{"formula": "Pb2CaSnTe4", "sg": "P2/m, No. 10", "xc": "AM05", "formation enthalpy [eV atom⁻¹]": -0.65}
{"formula": "HgZnSn2P4", "sg": "I-4", "xc": "DFT-PBEsol", "formation enthalpy [eV atom⁻¹]": -0.09}
{"formula": "iron(III) tantalate", "sg": "F222, No. 22", "xc": "rev-vdW-DF2", "remark": "doubtful: it includes the strain energy of another functional's geometry", "formation enthalpy [eV atom⁻¹]": -2.31}
{"formula": "LuTaO4", "sg": "I-4m2", "xc": "SCAN+rVV10", "formation enthalpy [eV atom⁻¹]": -3.48}
{"formula": "orthorhombic CsPbBr3", "sg": "Pnma", "xc": "r²SCAN+rVV10", "remark": "doubtful: it includes the strain energy of another functional's geometry", "formation enthalpy [eV atom⁻¹]": -1.69}
{"formula": "TiVGe2Si2", "sg": "C2", "xc": "DFT-HSE06", "formation enthalpy [eV atom⁻¹]": -0.39}
{"formula": "Sc2YAl2N5", "sg": "R3m, No. 160", "xc": "DFT (LDA)", "remark": "doubtful: it includes the strain energy of another functional's geometry", "formation enthalpy [eV atom⁻¹]": -1.90}
{"formula": "W2SiGe", "sg": "Cmmm", "xc": "RPA@r²SCAN", "formation enthalpy [eV atom⁻¹]": 0.38}